DFT-r2SCAN predicts that BaO3Si in No. 15 has an rms vibrational amplitude of O in the a direction at 298 K of 0.101 Å, an RMS atomic displacement (O, b axis, 298 K) of 0.101 Å and an O c-axis RMS displacement at 298 K of 0.096 Å. r²SCAN+rVV10 gives Te3Th in No. 11 an rms vibrational amplitude of Th in the a direction at 298 K of 0.102 Å, an RMS atomic displacement (Th, b axis, 298 K) of 0.086 Å, a Th c-axis RMS displacement at 298 K of 0.110 Å, an rms vibrational amplitude of Te in the a direction at 298 K of 0.112 Å, an RMS atomic displacement (Te, b axis, 298 K) of 0.121 Å and a Te c-axis RMS displacement at 298 K of 0.133 Å.